Computed values

bare Cu(111), surface Cu atom (bonded to 9 Cu, and to O of the adsorbate; 0.2 Å above the adsorbate-free surface's top heavy atom; one of 2 alike) beside intact adsorbed Hf(OtBu)4, coverage 0.67 per nm² by r2SCAN ΔSCF on r2SCAN+rVV10 geometries (remark: its lab check passed, but had no case like this) → binding energy of the Cu 2p3/2 photoemission line (zero at the Fermi level, calibrated using one measured line) 932.39 eV, Cu 2p3/2 CLS relative to the substrate component -0.42 eV, Cu 2p3/2 XPS shift due to initial-state effects, measured from the substrate's own peak -0.32 eV, relaxation contribution to the Cu 2p3/2 chemical shift with respect to the substrate peak -0.10 eV